- Ba₃Al₅ (space group P6₃/mmc), Ga_Al (3-fold site), 1 in 20: MS-B86bl (remark: doubtful: it includes the strain energy of another functional's geometry) substitutional energy -0.4 eV
- wurtzite BP (space group P63mc), As substituting for B, 1 in 24: MACE-MPA-0 (machine-learned potential) substitutional energy 2.6 eV
- Mg3RhPd2Ga3 (space group P-62m), Cd substituting for Mg, 1 in 9: LDA (remark: doubtful: it includes the strain energy of another functional's geometry) substitutional energy 0.7 eV
- BaPt₃Cu₂ (space group P6/mmm), La_Ba, 1 in 6: PBEsol substitutional energy -1.2 eV
- V₂Te (space group P4/nmm), P_Te, 1 in 8: rVV10 substitutional energy -0.7 eV
- ZrSnSe₄ (space group I4̄), Nb_Sn, 1 in 5: PBEsol substitutional energy -0.4 eV
- Heusler Co₂MnGa (space group Fm3̄m), W_Mn, 1 in 8: PET-OMat-S (machine-learned potential) substitutional energy 0.2 eV
- Chevrel-phase Mo₃Te₄, Ag_Mo, 1 in 12: r2SCAN+rVV10+SOC (remark: doubtful: it includes the strain energy of another functional's geometry) substitutional energy 1.5 eV
- Y3Ag2Al7 (space group C2/m), Ga substituting for Al (6-fold site), 1 in 21: PET-MAD-S 1.6 (machine-learned potential) substitutional energy 0.0 eV
- PdSn₅ (space group Fmmm), Zn_Pd, 1 in 4: PET-OMat-S (machine-learned potential) substitutional energy 1.1 eV
- cubic Laves phase LaRh₂, Au_Rh, 1 in 16: optPBE-vdW (remark: doubtful: it includes the strain energy of another functional's geometry) substitutional energy -0.1 eV
- α-Cu₃V₂O₈, Fe_V, 1 in 4: PBEsol (remark: doubtful: the cell isn't fully relaxed) substitutional energy 4.4 eV
- Ba2Pt5Si (space group I4mm), Pb substituting for Si, 1 in 4: PBEsol substitutional energy 2.3 eV
- CsZn₄P₃ (space group P4/mmm), Se_P (8-fold site), 1 in 12: PET-OMat-S (machine-learned potential) substitutional energy -0.1 eV
- thiospinel Lu₂FeS₄, Br_S, 1 in 16: vdW-DF-C09 (remark: doubtful: it includes the strain energy of another functional's geometry) substitutional energy 0.1 eV
- KCuO (space group I4/mmm), Rb substituting for K, 1 in 12: PET-MAD-S 1.6 (machine-learned potential) substitutional energy 0.1 eV